DFT results

| Crystal | Case | Method | Remark | Result |
|---|---|---|---|---|
| single gas-phase pair of neutral Tc and Sn atoms | lowest unrestricted SCF solution located | scalar-relativistic Hartree-Fock | unlike r2SCAN's | net number of unpaired spins (0.4 Å apart) 3; net number of unpaired spins (0.45 Å apart) 3; net number of unpaired spins (1.4 Å apart) 3; net number of unpaired spins (1.6 Å apart) 5 |
| H/Ge(110) at a coverage of one H on every top-layer Ge atom | etch step (*Ge)(*GeH)2GeF + H2O(g) → (*Ge)(*GeH)GeF(OH) + *GeH2 (H2O breaking the Ge-Ge chain bond), 1.36 nm² surface cell | HSE06-D3(BJ)//r²SCAN+rVV10 | its k-points omit Γ, so the gap may be too wide | calculated gap of the thin slab with its surface states (before the step) 2.48 eV; highest occupied level of the slab (before the step, relative to vacuum) -5.36 eV; lowest unoccupied level of the slab (before the step, relative to vacuum) -2.88 eV; calculated gap of the thin slab with its surface states (at the transition state) 2.36 eV; calculated gap of the thin slab with its surface states (with the products adsorbed) 2.42 eV |
| cyclo[C(CHCH)CCHCHCHCH]* + * → cyclo[C(CCH)CCHCHCHCH]* + H* over Ru(10-15) | - | RPBE//rev-vdW-DF2 | not checked against measurements | reaction energy (each species adsorbed separately) -0.41 eV |
| Si-terminated fluorite CoSi2(111) with a flat, clean surface | terminated with the top layer 1.53 Å above the next ((Si)) layer, (1×1) surface cell | r2SCAN | - | relaxation of the top interlayer spacing (negative if it contracts) -8.0 % |
| reaction MoF5(g) + 5/4 N2H4(g) → Mo(s) + 5/4 N2(g) + 5 HF(g), per Mo atom deposited | - | rev-vdW-DF2 | this method missed its lab check, putting depositions too far uphill | electronic reaction energy 0.36 eV; reaction free energy with each gas at 1 bar (200 °C) -2.36 eV; reaction free energy with each gas at 1 bar (300 °C) -2.87 eV; reaction free energy with each gas at 1 bar (400 °C) -3.38 eV |
| (-201)-oriented freestanding β-Ga2O3 (C2/m) film 6 cation layers thick | Miller indices referred to a 12.2 × 3.0 × 5.8 Å cell, 2×1 surface cell, 2 HF adsorbed per 45 Å² cell on each surface | r²SCAN+rVV10 | not checked against measurements | surface energy (mean of both faces, relative to the crystal and free HF at 0 K) -0.1 J/m2; energy relative to the bulk β (C2/m) phase and free HF at 0 K -14.6 meV per cation; energy change from the bare film (per HF taken up, negative if favorable) -1.894 eV |
| amorphous InGaZnO4 of low density (5.24 g/cm³) | Zn atom (bonded to 4 O; 3.94 Å from the defect) at interstitial H (charge -1; as a hydroxyl; nearest metals Zn at 2.5 Å, Ga at 2.7 Å, In at 2.9 Å, Ga at 3.3 Å and Ga at 3.6 Å) | r2SCAN | such values missed their lab check; a learned potential made the glass; metals trap two of the electrons, and in HSE06 such forms are almost never as stable as charge +1; includes a lasting rearrangement of the glass | quadrupole coupling C_Q of ⁶⁷Zn 44.6 MHz; field-gradient asymmetry η 0.34 |
| the gas-phase dissociative electron attachment e⁻ + PCl2(OtBu) → PCl2⁻ + OtBu | - | r²SCAN-D4//ωB97X-D3(BJ) | not checked against measurements | thermochemical threshold energy at 0 K 2.00 eV |